Simulation summary

- (100)-oriented AuPb3 surface (I-42m), 9.0 Å thick: r²SCAN (remark: doubtful: it includes the strain energy of another functional's geometry) surface energy 0.50 J/m²
- (11-20)-oriented barium fluosilicate surface (R-3m), 14.4 Å thick: r²SCAN surface energy 0.33 J/m²
- (100)-oriented NaAlSe2 surface (I4/mcm), 3.8 Å thick: SevenNet-l3i5 (machine-learned potential) surface energy 0.13 J/m²
- (001)-oriented Mn2Fe surface (C2/m), 11.2 Å thick: HSE (remark: doubtful: it includes the strain energy of another functional's geometry) surface energy 3.40 J/m²
- (001)-oriented MnCo4Ge6 surface (I-42m), 12.8 Å thick: HISS (remark: doubtful: it includes the strain energy of another functional's geometry) surface energy 1.16 J/m²
- (010)-oriented MgPd6Ag5 surface (Cmmm), 6.0 Å thick: PET-MAD-S 1.6 (machine-learned potential) surface energy 1.26 J/m²
- (110)-oriented Ba5Ga2Bi5 surface (C2/m), 4.5 Å thick: PET-OMAD-S (machine-learned potential) surface energy 0.49 J/m²
- LaScAl2O6 (Imm2), (100) surface, 7.9 Å film: SevenNet-l3i5 (machine-learned potential) (remark: doubtful: the cell's symmetry or starting geometry may have kept it from a lower structure) surface energy 1.46 J/m²
- (100)-oriented Cs2CuAuCl6 surface (I4/mmm), 14.2 Å thick: MACE-MPA-0 (machine-learned potential) surface energy 0.10 J/m²
- (010)-oriented Mg3Ag2Ga9 surface (C2/m), 9.6 Å thick: MACE-MPA-0 (machine-learned potential) surface energy 0.61 J/m²
- (100)-oriented AgCu6 surface (Immm), 5.3 Å thick: PET-OMat-S (machine-learned potential) surface energy 1.48 J/m²
- (101)-oriented Zr4CoPd surface (P4/mcc), 8.2 Å thick: HSE12 (remark: doubtful: it includes the strain energy of another functional's geometry) surface energy 1.80 J/m²
- (010)-oriented Mg2AgInS4 surface (Cm), 8.1 Å thick: PET-OMat-S (machine-learned potential) surface energy 0.41 J/m²
- (010)-oriented NbWAl6 surface (C2/m), 9.7 Å thick: GGA-PBEsol surface energy 1.93 J/m²
- (101)-oriented TiPd3Zn2 surface (P4/mmm), 11.0 Å thick: GGA-PBEsol surface energy 1.93 J/m²
- (010)-oriented ordered ScPtGa1.5Al0.5 surface (Cm), 4.2 Å thick: optB88-vdW (remark: doubtful: it includes the strain energy of another functional's geometry) surface energy 1.54 J/m²
- Cd4HgO5 (C2/m), (100) surface, 14.4 Å film: optPBE-vdW (remark: doubtful: it includes the strain energy of another functional's geometry) surface energy 1.53 J/m²
- (100)-oriented Hf2AgZn2 surface (P4/mbm), 10.0 Å thick: GGA-PBEsol surface energy 2.08 J/m²
- MgZrIrAl (F-43m), (110) surface, 11.3 Å film: vdW-DF-cx (remark: doubtful: it includes the strain energy of another functional's geometry) surface energy 1.98 J/m²
- AcZnPO (P4/nmm), (100) surface, 14.3 Å film: r²SCAN surface energy 0.93 J/m²
- (100)-oriented BaAg2SnS2Se2 surface (C2), 8.2 Å thick: HSE surface energy 0.21 J/m²
- (110)-oriented post-perovskite magnesium metagermanate surface, 10.8 Å thick: SevenNet-0 (machine-learned potential) surface energy 1.33 J/m²
- FeCo3Ge (Cmcm), (001) surface, 7.9 Å film: optB88-vdW (remark: doubtful: it includes the strain energy of another functional's geometry) surface energy 2.07 J/m²
- (10-11)-oriented Pt3Pd2Zn4 surface (P-3m1), 10.1 Å thick: DFT-LDA (remark: doubtful: it includes the strain energy of another functional's geometry) surface energy 1.81 J/m²